Crystal  Space group  System  Method  Remark  Result
ScMn6Ge6  P6/mmm  Sb substituting for Ge (site 3 of 3), 1 in 18  HSE06 hybrid DFT  doubtful: the cells may be in different spin or electronic states, so their differences needn't come from the stated change  density of states within about 0.4 eV of the Fermi level 0.391 states/eV per atom; spin polarisation near the Fermi level -30.40 %; net spin moment of the cell 53.74 μB; largest spin moment on one atom 3.547 μB
TiCuAl2  Cm  -  mBEEF  -  density of states within about 0.4 eV of the Fermi level 0.617 states/eV per atom
Ca₆Al₂O  C2/m, No. 12  N replacing O (N_O), substitution level 1/4  HSE06 hybrid DFT  -  density of states within about 0.4 eV of the Fermi level 0.571 states/eV per atom
HfTi3C2  P63/mmc  neutral H interstitial, 48-atom cell  HSE06 hybrid DFT  -  density of states within about 0.4 eV of the Fermi level 0.420 states/eV per atom